DFT results

Within phonons at Γ and the response to a field (r2SCAN+rVV10), α-SnS (temperature: 300, carriers: holes, doping: 19) is found to have a relative permittivity ε_r (static, AMSET input) of 27.6 and an effective polar phonon frequency in energy units of 32 meV.

ZnAg2SiTe4 (I-4, no. 82) (temperature: 300, carriers: electrons, doping: 19) was studied in phonons at Γ and the response to a field (r2SCAN+rVV10), where its relative permittivity ε_r (static, AMSET input) equals 11.1 and its effective polar phonon frequency in energy units equals 21 meV.

Zn2CdSe3 (Cc, no. 9) (temperature: 300, carriers: electrons, doping: 19) was studied in phonons at Γ and the response to a field (r2SCAN+rVV10), where its relative permittivity ε_r (static, AMSET input) equals 9.6 and its effective polar phonon frequency in energy units equals 28 meV.

GeSb4Se8 (F-43m) (temperature: 300, carriers: electrons, doping: 19) was studied in phonons at Γ and the response to a field (r2SCAN+rVV10), where its relative permittivity ε_r (static, AMSET input) equals 23.3 and its effective polar phonon frequency in energy units equals 18 meV.

In3CuSe5 (P1, no. 1) (temperature: 300, carriers: electrons, doping: 19) was studied in phonons at Γ and the response to a field (r2SCAN+rVV10), where its relative permittivity ε_r (static, AMSET input) equals 11.8 and its effective polar phonon frequency in energy units equals 22 meV.